Calculated properties

Crystal, Space group, System, Functional, Result
tetragonal Hf3La4, I4/mmm, -, HSE06, volume per atom 30.7 Å^3/atom
HgGeSb2, I-42d, "Al substituting for Ge, 1 in 10", r2SCAN+D3(BJ)-ATM, substitutional energy -0.44 eV